{"formula": "reaction Ru(tmm)* + O* → Ru(CH2C(CH)CH2)* + OH* on Ru(0001)", "case": "tmm: trimethylenemethane", "xc": "optB88-vdW//rev-vdW-DF2", "remark": "the same calculation in rev-vdW-DF2 missed its lab check", "reaction barrier referenced to the separately adsorbed reactants [eV]": 1.48}